[DFT (r2SCAN)] monoclinic HfO2 [P21/c], Tc on Hf's site, net spin 0 μB at charge +3 and 1 μB at charge +2 (remark: such values missed their lab check): free-to-bound emission linewidth at 0 K (electron capture in charge state +3) = 0.48 eV
[hybrid DFT (HSE06)] β-Si3N4 [P63/m], interstitial Au, net spin 1 μB at charge 0 and 0 μB at charge -1 (remark: such values missed their lab check): free-to-bound emission linewidth at 0 K (electron capture in charge state 0) = 0.60 eV, spectral width of the emission at T = 0 K (h⁺ capture, initial q = -1) = 0.59 eV
[DFT (r2SCAN)] 4H-SiC, Rh_i center, net spin 0 μB at charge +3 and 1 μB at charge +2 (remark: such values missed their lab check): free-to-bound emission linewidth at 0 K (electron capture in charge state +3) = 0.34 eV
[HISS] low quartz (SiO2), Zn_Si center, net spin 2 μB at charge +2 and 1 μB at charge +1 (remark: it has rearranged away from the named sites; the same atoms are lower as another defect; the spin is unsure; such values missed their lab check): free-to-bound emission linewidth at 0 K (electron capture in charge state +2) = 0.62 eV
[DFT (r2SCAN)] diamond cubic Si [Fd-3m, no. 227], Nb_i center, net spin 2 μB at charge +1 and 1 μB at charge 0 (remark: such values missed their lab check): free-to-bound emission linewidth at 0 K (electron capture in charge state +1) = 0.09 eV, spectral width of the emission at T = 0 K (h⁺ capture, initial q = 0) = 0.09 eV
[DFT (r2SCAN)] wurtzite GaN [P6_3mc, no. 186], (Cd_Ga + V_N) complex, net spin 0 μB at charge +2 and 1 μB at charge +1 (remark: one charge is never the lowest (negative U); such values missed their lab check): free-to-bound emission linewidth at 0 K (electron capture in charge state +2) = 0.37 eV